Simulation summary

orthorhombic Gd₂Cu₂Sn (No. 65) by r²SCAN → ΔE_f -0.47 eV/atom